Cu2SiP2 (space group Pmmm, no. 47) (at 20 GPa) was studied in r2SCAN+rVV10, where its electronic DOS in a window of about ±0.2 eV centered on the Fermi energy equals 0.289 states/eV per atom.

Within PBEsol, the Ta-W-Mo compound TaW2Mo (space group P2/m, no. 10) (-2% uniaxial strain along [010]) is found to have an electronic DOS in a window of about ±0.2 eV centered on the Fermi energy of 0.377 states/eV per atom, an average Fermi velocity of 7.750 10⁵ m/s, a total energy per atom referenced to zero strain of 6.851 meV/atom and a tension-positive uniaxial stress of -6.720 GPa.

Within r²SCAN, the niobium vanadium nitride NbVN2 (space group P4/mmm, no. 123) is found to have an electronic DOS in a window of about ±0.2 eV centered on the Fermi energy of 0.701 states/eV per atom and an average Fermi velocity of 4.888 10⁵ m/s.

the strontium niobium oxide SrNbO3 (space group I4/mcm, no. 140) (at 5 GPa) was studied in RPBE, where its electronic DOS in a window of about ±0.2 eV centered on the Fermi energy equals 0.253 states/eV per atom.

Within RPBE, hexagonal close-packed Ru is found to have an electronic DOS in a window of about ±0.2 eV centered on the Fermi energy of 0.839 states/eV per atom and an average Fermi velocity of 6.541 10⁵ m/s.

Sb2Te (space group P4/nmm, no. 129) was studied in LDA, where its electronic DOS in a window of about ±0.2 eV centered on the Fermi energy equals 0.508 states/eV per atom.

Pb2GeSi5 (space group Cmm2, no. 35) was studied in SCAN (remark: doubtful), where its electronic DOS in a window of about ±0.2 eV centered on the Fermi energy equals 0.045 states/eV per atom.

the strontium bismuth niobium oxide Sr2BiNbO6 (space group P4/mmm, no. 123) was studied in PBEsol, where its electronic DOS in a window of about ±0.2 eV centered on the Fermi energy equals 0.133 states/eV per atom.

Pt3NiGe2Si2 (space group Pm, no. 6) (+2% biaxial strain in the (100) plane) was studied in PBEsol, where its electronic DOS in a window of about ±0.2 eV centered on the Fermi energy equals 0.332 states/eV per atom, its total energy per atom referenced to zero strain equals 7.762 meV/atom and its average in-plane stress (tensile positive) equals 3.839 GPa.

MnFe2Ni3 (space group P2/m) (-0.75% biaxial strain in the (001) plane) was studied in PBEsol, where its electronic DOS in a window of about ±0.2 eV centered on the Fermi energy equals 1.012 states/eV per atom, its spin polarisation near the Fermi level equals 23.58 %, its largest atomic spin magnetic moment equals 2.426 μ_B, its total energy per atom referenced to zero strain equals 1.846 meV/atom and its average in-plane stress (tensile positive) equals -3.242 GPa.

the Ti-Co-Ag compound Ti2Co3Ag (space group R-3m, no. 166) was studied in PBE, where its electronic DOS in a window of about ±0.2 eV centered on the Fermi energy equals 1.479 states/eV per atom, its spin polarisation near the Fermi level equals -39.92 % and its largest atomic spin magnetic moment equals 1.185 μ_B.

the rhodium iridium oxide RhIrO4 (space group Cmmm, no. 65) was studied in r²SCAN, where its electronic DOS in a window of about ±0.2 eV centered on the Fermi energy equals 0.531 states/eV per atom.

NaGaSeTe (space group P4/mmm, no. 123) (on the lattice of CuGaSeTe) was studied in vdW-DF-C09, where its electronic DOS in a window of about ±0.2 eV centered on the Fermi energy equals 0.539 states/eV per atom and its average Fermi velocity equals 3.926 10⁵ m/s.

Within WC, the lead titanium nitride PbTiN2 (space group R-3m, no. 166) (at 8 GPa) is found to have an electronic DOS in a window of about ±0.2 eV centered on the Fermi energy of 0.146 states/eV per atom.

Within LDA, Mn6SnGeC2 (space group P4/mmm, no. 123) (-4.5% biaxial strain in the (001) plane) is found to have an electronic DOS in a window of about ±0.2 eV centered on the Fermi energy of 0.742 states/eV per atom, a spin polarisation near the Fermi level of -33.67 % and a largest atomic spin magnetic moment of 0.878 μ_B.

Within AM05, AgPbAs (space group P42/mmc) (at 1.5 GPa) is found to have an electronic DOS in a window of about ±0.2 eV centered on the Fermi energy of 0.261 states/eV per atom.

the potassium iron arsenide KFe2As2 (space group I4/mmm, no. 139) (-4.5% uniaxial strain along [110]) was studied in r²SCAN, where its electronic DOS in a window of about ±0.2 eV centered on the Fermi energy equals 0.551 states/eV per atom, its spin polarisation near the Fermi level equals 33.94 % and its largest atomic spin magnetic moment equals 1.733 μ_B.

Within r2SCAN+rVV10, TaWSSe3 (space group P3m1) (+2.25% biaxial strain in the (0001) plane) is found to have an electronic DOS in a window of about ±0.2 eV centered on the Fermi energy of 0.414 states/eV per atom.

the lead tin germanide Pb2SnGe (space group P-4m2, no. 115) (-3% uniaxial strain along [110], other dimensions held) was studied in LAK, where its electronic DOS in a window of about ±0.2 eV centered on the Fermi energy equals 0.188 states/eV per atom, its average Fermi velocity equals 6.404 10⁵ m/s, its total energy per atom referenced to zero strain equals 4.713 meV/atom and its tension-positive uniaxial stress equals -1.372 GPa.

the rubidium molybdenum ruthenium arsenide RbMoRuAs2 (space group I-4m2, no. 119) (+2.4% uniaxial strain along [110], other dimensions held) was studied in AM05, where its electronic DOS in a window of about ±0.2 eV centered on the Fermi energy equals 0.644 states/eV per atom.

In2Al2N3P (space group Pmm2, no. 25) was studied in LDA, where its electronic DOS in a window of about ±0.2 eV centered on the Fermi energy equals 0.081 states/eV per atom.

Within r²SCAN, the cesium titanium fluoride CsTiF3 (space group Pm-3m, no. 221) is found to have an electronic DOS in a window of about ±0.2 eV centered on the Fermi energy of 0.750 states/eV per atom, a spin polarisation near the Fermi level of 100 % and a largest atomic spin magnetic moment of 1.694 μ_B.

Within LDA, the Ru-Rh compound Ru9Rh (space group P-6m2, no. 187) (-3% biaxial strain in the (0001) plane) is found to have an electronic DOS in a window of about ±0.2 eV centered on the Fermi energy of 0.799 states/eV per atom.

the Ti-Al compound TiAl2 (space group Cmcm, no. 63) was studied in LAK, where its electronic DOS in a window of about ±0.2 eV centered on the Fermi energy equals 0.637 states/eV per atom.